Calculated properties

compound, system, functional, result
the first transition state in the aqueous cleavage of the Zr-O bond of Zr(OH)3-OZr(OH)3 (a cluster model of ZrO2) by F⁻, "no further explicit waters, etchant at 1 mol/L, a path on which the metal first binds the new group; at this point: Zr-F forms", B3LYP-D4/C-PCM, "interatomic distance r(Zr-O) for the bond to the departing group 1.973 angstrom; imaginary frequency (absolute value) 86 cm-1; r(Zr–F, forming) 3.070 angstrom; ∠(incoming group···central atom–leaving group) 91 deg"
the second transition state in the aqueous cleavage of the Zr-O bond of Zr(OH)3-OZr(OH)3 (a cluster model of ZrO2) by H3PO4, "2 further explicit waters, etchant at 1 mol/L, a path on which the metal first binds the new group; at this point: H transfer", B3LYP-D4/C-PCM, interatomic distance r(Zr-O) for the bond to the departing group 2.013 angstrom; imaginary frequency (absolute value) 793 cm-1